At the r2SCAN meta-GGA level, the Sc-Ru-Al compound ScRuAl₅ (space group P4/mmm, #123) shows an elastic stiffness constant C33 of 189.3 GPa, an elastic stiffness constant C44 of 86.94 GPa, a ν (Hill average) of 0.230, a longitudinal acoustic velocity (polycrystalline average) of 7.208 km/s, an aggregate shear-wave velocity V_S of 4.270 km/s and a Debye temperature from elastic constants of 548.2 K.
At the SevenNet-l3i5 (machine-learned potential) level, PdPb3P4 (space group I-42m) shows a V/N of 27.4 Å³ per atom.